* Ni3Fe (Pmmm): r2SCAN-L calculated band gap 0.00 eV
* Ag7AuIn2Sb (Cm): HSE (remark: doubtful: it includes the strain energy of another functional's geometry) energy of formation -0.05 eV per atom